Calculated properties

With B3LYP-D4/C-PCM with no outer waters, we obtain for the [In(H₂PO₄)₃(H₂O)₃] species in an aqueous medium (octahedral, singlet, ligand bound by 3 phosphoryl O, protonated at phosphoryl O ×6; ligand, in any protonation state: phosphate) a shortest In–O(phosphoryl) bond length of 2.127 Å, a longest bond from In to a ligand phosphoryl O of 2.150 Å, a min. In–water bond length of 2.223 Å and a maximum In–O(water) bond length of 2.260 Å.